DFT results

We ran PBEsol on a neutral vacancy on the I sublattice (1-fold site) in triclinic H2Pb3O3I2 in P-1, no. 2 (40-atom cell) (remark: doubtful: the moment doesn't fit the electron count, so bands are partly filled on this k-mesh) and found that its net spin magnetic moment per cell is 0.872 μB and its maximum site-projected spin moment is 0.082 μB.